Computed values

When the reaction Ta(C2H5)Br4* + H* → TaBr4* + C2H6* on Al-terminated Al3Ta(110) is calculated with rev-vdW-DF2, the dTS(Ta-C), breaking bond is 2.51 Å, the carbon-hydrogen distance in the activated complex (bond being formed) is 1.41 Å, the magnitude of the TS imaginary frequency with the slab atoms held fixed is 740 cm-1, the q_ads(TS), net Bader charge is -1.81 e and the zero-point energy correction to the forward activation energy is 0.01 eV.